Calculated properties

compound & symmetry & system & theory & remark & ΔEB(Li 1s) relative to Li_i (q = +1) [eV] & initial-state contribution to the Li 1s core-level shift relative to interstitial Li in charge state +1 [eV] & core-hole screening contribution to the Li 1s binding-energy shift with respect to the lithium interstitial with charge +1 [eV] \\
\hline
quartz (SiO2) & P3221 & Ge incorporated on the Si sublattice adjacent to Li in an interstitial position, charge -1, atom: Li with 4 O at 1.74 to 2.18 Å, part of the defect & r2SCAN ΔSCF & such values missed their lab check, which had only other elements & -4.13 & -4.07 & -0.06 \\